Simulation summary

[r2SCAN+rVV10] bare Ru(0001), reaction HfCl4 → HfCl3* + Cl* (dissociative adsorption), 1.01 nm² cell: q_Bader of the reacting Ru atom at the TS = -0.03 e, q_Bader of the reacting Hf atom at the TS = 2.06 e, q_Bader of the reacting Cl atom at the TS = -0.57 e